DFT results

| Crystal | System | Method | Remark | Initial-state In 3d BE shift vs. pristine bulk (one atom, 2.8 Å from defect center) [eV] | Initial-state In 3d BE shift vs. pristine bulk (one atom, 4.3 Å from defect center) [eV] | Initial-state In 3d BE shift vs. pristine bulk (one atom, 4.4 Å from defect center) [eV] | Initial-state In 3d BE shift vs. pristine bulk (one atom, 4.9 Å from defect center) [eV] |
|---|---|---|---|---|---|---|---|
| bixbyite In₂O₃ | complex formed by Mg at the In position and Ti at the In position, 0 charge state, at the In site coordinated by 6 O (2.18 Å) and the one coordinated by 6 O (2.13–2.23 Å) | r2SCAN | such values missed their lab check, which had only other elements | -0.03 | -0.15 | -0.15 | -0.16 |